Task: estimate the r2SCAN ΔSCF on r2SCAN+rVV10 geometries result for an I atom (bonded to 2 Ru and Al of the surface) of reacted TiI4 (split into I3Ti (on Al and Ru) and I (on Al and Ru)) on clean (110)-oriented RuAl surface (areal coverage of 1.00 per square nanometer) (remark: not checked against measurements; other products may be lower).
Answer: core-level I 3d5/2 binding-energy shift (relative to I bonded to Ti in gaseous titanium tetraiodide, after adding the adsorbate-free surface's work function) -1.78 eV, initial-state part of the I 3d5/2 shift (relative to I bonded to Ti in gaseous titanium tetraiodide, after adding the adsorbate-free surface's work function) 0.56 eV and final-state (screening) part of the I 3d5/2 shift (relative to I bonded to Ti in gaseous titanium tetraiodide, after adding the adsorbate-free surface's work function) -2.34 eV

Task: estimate the PBEsol ΔSCF on r2SCAN+rVV10 geometries result for an I atom (bonded to Hf) of intact adsorbed HfI4 on p(2×2)-O/Ir(111) (0.25 ML, fcc hollow) (areal coverage of 0.98 per square nanometer) (remark: not checked against measurements; partly dissociated, with a bond stretched by over 18%; at best metastable, as a reacted form is lower; a bond of the surface opens).
Answer: I 3d5/2 BE shift (after adding the work function of the surface without adsorbates, reference: I attached to Hf in HfI$_4$ vapor) -1.79 eV

Task: estimate the r2SCAN ΔSCF on r2SCAN+rVV10 geometries result for an I atom (bonded to Si) of intact adsorbed SiH2I2 on Mo(110) with one threefold-site O atom per two top-layer Mo atoms (2×1 periodicity) (areal coverage of 0.89 per square nanometer) (remark: not checked against measurements; at best metastable, as a reacted form is lower).
Answer: I 3d5/2 BE shift (after adding the work function of the surface without adsorbates, reference: I attached to Si in SiH$_2$I$_2$ vapor) -1.02 eV, I 3d5/2 initial-state shift vs. Si-bound I in SiH$_2$I$_2$(g), adsorbate-free surface work function added 1.22 eV and final-state term of ΔBE(I 3d5/2) vs. I bonded to Si in gas-phase SiH$_2$I$_2$, after adding the work function Φ of the adsorbate-free surface -2.24 eV

Q: What does RPBE ΔSCF on r2SCAN+rVV10 geometries give for an I atom (bonded to Ti) of intact adsorbed TiI4 on Ru(0001), with a quarter layer of O in hcp hollows (2×2) (coverage 0.99 per nm²) (remark: not checked against measurements; partly dissociated, with a bond stretched by over 18%; at best metastable, as a reacted form is lower; a bond of the surface opens)?
A: The core-level I 3d5/2 binding-energy shift (relative to I bonded to Ti in gaseous titanium tetraiodide, after adding the adsorbate-free surface's work function) is -2.18 eV.

Q: What does RPBE ΔSCF on r2SCAN+rVV10 geometries give for an I atom (bonded to 4 F, and to Cu of the surface) of intact adsorbed IF5 on bare Cu(111) surface (areal coverage of 1.14 per square nanometer) (remark: not checked against measurements; partly dissociated, with a bond stretched by over 18%)?
A: The iodine 3d5/2 core-electron binding energy shift (ΔCEBE) from I bonded to 5 F in gaseous IF$_5$, after addition of the work function of the surface without adsorbate is -6.00 eV.

Task: estimate the HSE06 ΔSCF on r2SCAN+rVV10 geometries result for an I atom (bonded to Si; accepting 2 H bonds from O) of intact adsorbed SiH2I2 on amorphous InGaZnO4 with 6.9 OH per nm² (coverage 0.86 per nm²) (remark: not checked against measurements; one small patch, and a learned potential made the glass; the surface is metastable, as it has a lower form; at best metastable, as a reacted form is lower).
Answer: ΔBE(I 3d5/2) vs. I bonded to Si in SiH$_2$I$_2$(g) -2.49 eV

Q: What does r2SCAN ΔSCF on r2SCAN+rVV10 geometries give for an I atom (in H2ISi; bonded to Si; accepting an H bond from O) of the adsorbed product of the step O-H* + SiH2I2 → O-SiH2I* + HI on (101) surface of α-cristobalite SiO$_2$ with a single-silanol density of 4.9 nm⁻² (areal coverage of 0.61 per square nanometer) (remark: not checked against measurements; the product may have lower forms)?
A: The ΔBE(I 3d5/2) vs. I bonded to Si in SiH$_2$I$_2$(g) is -0.40 eV, the initial-state contribution to the iodine 3d5/2 chemical shift from iodine bonded to silicon in SiH$_2$I$_2$ vapour is 0.10 eV and the final-state contribution to the I 3d5/2 core-level shift relative to I bonded to Si in gas-phase SiH$_2$I$_2$ is -0.50 eV.

Task: estimate the r2SCAN ΔSCF on r2SCAN+rVV10 geometries result for an I atom (bonded to Ti; accepting 2 H bonds from O; one of 4 alike) of intact adsorbed TiI4 on hydroxylated α-Al$_2$O$_3$(0001) surface with 15.3 bridging OH groups per nm² (areal coverage of 0.73 per square nanometer) (remark: not checked against measurements).
Answer: core-level I 3d5/2 binding-energy shift (relative to I bonded to Ti in gaseous titanium tetraiodide) -3.33 eV, initial-state part of the I 3d5/2 shift (relative to I bonded to Ti in gaseous titanium tetraiodide) -2.41 eV and final-state (screening) part of the I 3d5/2 shift (relative to I bonded to Ti in gaseous titanium tetraiodide) -0.92 eV

Q: What does HSE06 ΔSCF on r2SCAN+rVV10 geometries give for an I atom (in I2Si; bonded to Si, and to Si of the surface; one of 2 alike) of reacted SiI4 (split into I2Si (on Si) and 2 × I (on Si)) on bare Si(100) in the p(2×2) buckled-dimer reconstruction (areal coverage of 0.85 per square nanometer) (remark: not checked against measurements; other products may be lower)?
A: The ΔBE(I 3d5/2) vs. I bonded to Si in SiI$_4$(g) is -1.44 eV.

Task: estimate the RPBE ΔSCF on r2SCAN+rVV10 geometries result for an I atom (bonded to 2 Ni and Al of the surface; one of 3 alike) of reacted SiI4 (split into Si (on Al and Ni) and 4 × I (on Al and Ni)) on clean (110)-oriented NiAl surface (areal coverage of 1.08 per square nanometer) (remark: not checked against measurements; other products may be lower).
Answer: I 3d5/2 BE shift (after adding the work function of the surface without adsorbates, reference: I attached to Si in SiI$_4$ vapor) -1.86 eV